DFT results

[r2SCAN fit to orders] rutile-type PdF2 (P42/mnm), transition: Néel: Curie-Weiss temperature from energy mapping = -589 K, spin-wave bandwidth (total-energy mapping method) = 125 meV, magnon speed from a fit to the energies of magnetic configurations = 45.6 km/s